DFT results

compound  space group  functional  result
UCs₃S₄  Cmmm  r²SCAN+rVV10  total magnetic moment per atom 0.00 Bohr magnetons per atom
NiRa₂Te₃O₁₂  R3̄m  HSE06 hybrid DFT  calculated Eg (direct) 2.82 eV; calculated band gap including spin-orbit coupling 2.82 eV
BaZnCrF7  P21/c  r²SCAN+U  C46 -7.6 GPa
PtIr₂B₂  I4/mmm  r2SCAN meta-GGA  DOS at the Fermi level 0.39 per eV per atom
Tl₃KCs₄Br₈  R3̄m  r²SCAN+rVV10  mean atoms-in-molecules (AIM) basin volume for Cs 40.1 Å³; mean atoms-in-molecules (AIM) basin volume for K 22.7 Å³; mean atoms-in-molecules (AIM) basin volume for Tl 34.3 Å³; mean atoms-in-molecules (AIM) basin volume for Br 44.8 Å³
AlMnAc₃S₇  P6₃  r2SCAN meta-GGA  total magnetic moment per atom 0.00 Bohr magnetons per atom
In₂Po₃  Imm2  r²SCAN+rVV10  In 5s PDOS per atom integrated over occupied states 1.2; band center ε_5s − EF of occupied In states -6.02 eV; In 5p PDOS per atom integrated over occupied states 1.7; band center ε_5p − EF of occupied In states -4.31 eV; Po 6p PDOS per atom integrated over occupied states 4.2; band center ε_6p − EF of occupied Po states -2.75 eV
AlHf₃B₄  Pmmm  r2SCAN meta-GGA  closest B–B contact distance 1.81 Å; dNN(Al–B) 2.46 Å; dNN(Hf–B) 2.46 Å